First-principles data

Compound & Symmetry & Functional & Result \\
\hline
KNiScCl$_6$ & P312 & r²SCAN+U+rVV10 & chlorine 3p band centre (filled states only, valence band top at zero) -1.56 eV \\
MgHf$_2$P$_3$ & P-3m1 & r2SCAN meta-GGA & B$_0$ 112 GPa \\
K3Na(SeO4)2 & C2/c & r2SCAN meta-GGA & electron effective mass at 5° from the normal to the bc plane 0.56 m_0; effective electron mass in the b direction 0.57 m_0; electron effective mass at 5° from the c axis 0.63 m_0 \\
NbAgAu$_2$ & P4/mmm & r2SCAN meta-GGA & density of states at the Fermi level 0.59 per eV per atom \\
MgTa4Ru5 & P4/mmm & r2SCAN meta-GGA & elastic modulus c$_{11}$ 284 GPa; elastic modulus c$_{12}$ 195 GPa; elastic modulus c$_{13}$ 159 GPa; elastic modulus c$_{33}$ 300 GPa; elastic modulus c$_{44}$ 91.1 GPa; elastic modulus c$_{66}$ 106 GPa \\
CaMgAg$_4$ & F-43m & r2SCAN meta-GGA & optical absorption per unit volume of a small spherical particle in water between 400 and 700 nm 33 μm²/μm³; optical absorption per unit volume of a small spherical particle in water between 700 and 1350 nm 2.7 μm²/μm³ \\
Na2PuBr6 & Pnnm & r²SCAN+U & absolute local spin moment on Pu including SOC 3.83 Bohr magnetons; net spin magnetic moment including spin–orbit interaction 3.88 μB per formula unit \\
MnTi$_3$S$_6$ & P-31c & r2SCAN meta-GGA & ω$_p$ 2.22 eV; v$_F$,rms 2.75 ×10⁵ m/s; λ × ρ$_0$ 28.9 ×10⁻¹⁶ Ω m²; minimum plasma frequency 1.16 eV; ω$_p$,max 2.60 eV; best-axis ρλ 21.6 ×10⁻¹⁶ Ω m² \\
MnAu$_2$I$_4$ & I-42m & r²SCAN+U+rVV10 & average volume per atom 34.6 Å³ per atom \\
FeNiSb4 & P2/m & r2SCAN meta-GGA & ω$_p$ 3.17 eV; v$_F$,rms 5.89 ×10⁵ m/s; λ × ρ$_0$ 30.8 ×10⁻¹⁶ Ω m²; minimum plasma frequency 1.45 eV; ω$_p$,max 4.93 eV; best-axis ρλ 13.8 ×10⁻¹⁶ Ω m² \\
La$_2$B$_5$ & C2/c & r2SCAN meta-GGA & saturation magnetization 0.052 T; Fermi-level spin polarization 16 % \\
Sc5PdZn4 & P4/mmm & r2SCAN meta-GGA & calculated band gap 0.00 eV \\
C$_{12}$H$_{17}$N$_3$O$_7$ & P-1 & r²SCAN+rVV10 & H–O nearest-neighbor distance 0.97 Å; H–N nearest-neighbor distance 1.01 Å; C–H nearest-neighbor distance 1.08 Å; C–O nearest-neighbor distance 1.22 Å; C–N nearest-neighbor distance 1.29 Å; nearest-neighbour C–C distance 1.38 Å \\
La$_5$CoRh & P2$_1$/m & r2SCAN meta-GGA & ω$_p$ 1.84 eV; v$_F$,rms 2.19 ×10⁵ m/s; λ × ρ$_0$ 34.6 ×10⁻¹⁶ Ω m²; minimum plasma frequency 1.33 eV; ω$_p$,max 2.40 eV; best-axis ρλ 22.1 ×10⁻¹⁶ Ω m² \\
ZrZnGa & P-6m2 & r2SCAN meta-GGA & enthalpy of formation -0.55 eV per atom \\
Fr$_2$KMn$_2$F$_7$ & I4/mmm & r²SCAN+U shifted to the HSE06 gap & long-wavelength limit of the optical refractive index n$_∞$ 1.56; high-frequency dielectric constant 2.45; real refractive index (589 nm) 1.58; long-wavelength birefringence 0.001; double refraction for 589 nm light 0.001; reciprocal dispersive power 70 \\